Calculated properties

| crystal | space group | case | theory | remark | result |
|---|---|---|---|---|---|
| ZrHf<sub>3</sub>C<sub>4</sub>(100) surface | #221 | - | RPBE | - | RPBE adsorption energy of O 0.054 eV |
| SnPd<sub>5</sub>Y | #123 | - | RPBE | - | RPBE adsorption energy of O 1.45 eV; adsorption energy of OH calculated with the RPBE functional 0.23 eV; RPBE adsorption energy of O relative to that of OH 1.22 eV |
| CoFeVSi(110) surface | #216 | slab: large | RPBE | - | RPBE adsorption energy of O -1.299 eV |
| Pd<sub>8</sub>Ge<sub>2</sub>As | #167 | slab: large | RPBE | +1.35 eV on another face | RPBE adsorption energy of O 1.13 eV |
| Ce2Cu2As3O | P4/nmm | (104) surface | RPBE | - | RPBE adsorption energy of O -1.756 eV; adsorption energy of OOH calculated with the RPBE functional 1.56 eV; RPBE adsorption energy of O relative to that of OOH -3.32 eV |
| GaHf<sub>2</sub> | #140 | - | RPBE | −2.91 eV and −3.11 eV on other faces | RPBE adsorption energy of O -2.847 eV |
| Ni<sub>2</sub>TmP<sub>2</sub>(103) surface | #139 | - | RPBE | - | RPBE adsorption energy of O -0.76 eV; RPBE adsorption energy of N -0.18 eV; RPBE adsorption energy difference E<sub>ads</sub>(N) − E<sub>ads</sub>(O) 0.583 eV |
| V4Cr5 | I4/mmm | (110) surface | RPBE | - | RPBE adsorption energy of O -2.29 eV; RPBE adsorption energy of C 0.98 eV; RPBE adsorption energy difference E<sub>ads</sub>(C) − E<sub>ads</sub>(O) 3.27 eV |
| ε1-Cu<sub>3</sub>Ge(001) surface | - | - | RPBE | - | RPBE adsorption energy of O 1.09 eV; adsorption energy of OH calculated with the RPBE functional 0.46 eV; RPBE adsorption energy of O relative to that of OH 0.63 eV |
| Ta<sub>3</sub>Y<sub>2</sub>Si<sub>4</sub>(100) surface | #14 | - | RPBE | - | RPBE adsorption energy of O -1.635 eV |
| IrTiSi | #62 | - | RPBE | - | RPBE adsorption energy of O -1.814 eV; adsorption energy of OOH calculated with the RPBE functional 2.46 eV |
| AlPdCa(100) surface | #57 | - | RPBE | - | RPBE adsorption energy of O -1.16 eV |
| Ga<sub>4</sub>Pd<sub>6</sub>Ba(0001) surface | #187 | slab: large | RPBE | - | RPBE adsorption energy of O -0.48 eV |
| FeReSi(11-20) surface | #156 | - | RPBE | - | RPBE adsorption energy of O -0.52 eV; RPBE adsorption energy of C 1.82 eV; RPBE adsorption energy difference E<sub>ads</sub>(C) − E<sub>ads</sub>(O) 2.339 eV |
| Ag<sub>3</sub>Pd<sub>4</sub> | #71 | - | RPBE | +1.39 eV on another face | RPBE adsorption energy of O 1.68 eV |
| Mo2BC | Cmcm | (010) surface | RPBE | - | RPBE adsorption energy of O 0.01 eV; RPBE adsorption energy of C 2.80 eV; RPBE adsorption energy difference E<sub>ads</sub>(C) − E<sub>ads</sub>(O) 2.79 eV |
| ThCu<sub>2</sub>K<sub>2</sub>S<sub>4</sub>(001) surface | #12 | - | RPBE | - | RPBE adsorption energy of O 1.68 eV; adsorption energy of CO calculated with the RPBE functional -0.13 eV; RPBE adsorption energy of O relative to that of CO 1.81 eV |
| IrMnNdSi<sub>2</sub>(001) surface | #129 | slab: large | RPBE | - | RPBE adsorption energy of O -1.161 eV |
| SnLa<sub>2</sub>As(111) surface | #63 | - | RPBE | - | RPBE adsorption energy of O -1.41 eV |
| Co<sub>4</sub>ZrSc<sub>5</sub>(001) surface | #123 | - | RPBE | - | RPBE adsorption energy of O -3.10 eV; RPBE adsorption energy of C -0.27 eV; RPBE adsorption energy difference E<sub>ads</sub>(C) − E<sub>ads</sub>(O) 2.825 eV |
| MoSi2-type AlAu<sub>2</sub>(110) surface | - | - | RPBE | - | RPBE adsorption energy of O 0.09 eV |
| TaScGe(100) surface | #129 | slab: large | RPBE | - | RPBE adsorption energy of O -3.379 eV |
| ScTi9N9 | P-1 | - | RPBE | - | RPBE adsorption energy of O -2.22 eV |
| RuIr2Te6 | C2/m | - | RPBE | +1.30 eV on another face | RPBE adsorption energy of O 1.839 eV |
| Li7Cd2 | P-3m1 | - | RPBE | - | RPBE adsorption energy of O -2.52 eV; adsorption energy of CO calculated with the RPBE functional -0.82 eV |
| PdTe<sub>4</sub>(010) surface | #53 | - | RPBE | - | RPBE adsorption energy of O 1.876 eV; adsorption energy of OOH calculated with the RPBE functional 4.35 eV; RPBE adsorption energy of O relative to that of OOH -2.47 eV |
| GaCo<sub>4</sub>Fe(01-12) surface | #156 | slab: large | RPBE | - | RPBE adsorption energy of O -0.169 eV |
| L11 PtCu | R-3m | (01-12) surface | RPBE | - | RPBE adsorption energy of O 1.21 eV |
| GaCo<sub>10</sub>B<sub>3</sub>(110) surface | #225 | slab: large | RPBE | - | RPBE adsorption energy of O -0.81 eV |
| Ti3SnC | Cmcm | - | RPBE | −2.90 eV on another face | RPBE adsorption energy of O -2.33 eV |
| NiWP<sub>2</sub>(10-14) surface | #194 | - | RPBE | - | RPBE adsorption energy of O -0.59 eV; RPBE adsorption energy of N -0.43 eV; RPBE adsorption energy difference E<sub>ads</sub>(N) − E<sub>ads</sub>(O) 0.158 eV |
| SnAg<sub>2</sub>Li(11-20) surface | #194 | - | RPBE | - | RPBE adsorption energy of O -0.12 eV; adsorption energy of CO calculated with the RPBE functional -0.30 eV; RPBE adsorption energy of O relative to that of CO 0.18 eV |